[PBEsol+DMFT] CaFe2SiP (I4mm), neutral Ca vacancy, 25-atom cell (remark: doubtful: the result may owe much to the strain of another method's geometry): largest persistent d-electron local moment in the paramagnet = 0.869 Bohr magnetons, maximum instantaneous local moment of a d shell = 1.911 Bohr magnetons
[DFT (PBEsol)] SnGeSeTe (Pm), neutral Te vacancy, 32-atom cell: mean outward displacement of first-shell atoms from the defect site = -0.195 angstrom, largest displacement of a host atom = 0.637 angstrom